Computed values

a-Y$_2$O$_3$, reaction Y-O + HBr → Y-Br + H-O of one molecule with one Y-O bond, at one 2.28 Å bond picked for a low transition state and for a low product, with the attacked Y bonded to 5 O, and the leaving O to 4 Y at angles of 92°, 92° and 132° to the bond, in the product by r2SCAN+rVV10 (remark: a learned potential made the glass; other bonds change too; the molecule falls apart with no barrier; the attacked bond doesn't fully break) => Bader charge on Y at the site of attack 2.17 e, net Bader charge on the departing O -1.43 e, net Bader charge on the reacting molecule's Br -0.79 e, Bader charge on the transferred H atom 0.61 e